DFT results

We ran HSE06 on Sc3MoRu2 [P4/mmm] and found that its formation energy per atom is -0.33 eV per atom.
When Zn5Se4Te [I-4m2] (-2% biaxial strain in the (100) plane) is calculated with r²SCAN+D4, the calculated VBM–CBM gap is 1.58 eV.